First-principles data

Cs<sub>3</sub>NaHg<sub>2</sub>F<sub>9</sub> (P-3m1, no. 164) | DFT (r2SCAN) | μ_0M_s: 0.042 T | spin polarization at the Fermi level: -100 %
Mg<sub>2</sub>Ru<sub>5</sub>SnSi<sub>2</sub> (P4/mbm, no. 127) | DFT (r2SCAN) | μ_0M_s: 0.11 T | spin polarization at the Fermi level: -45 %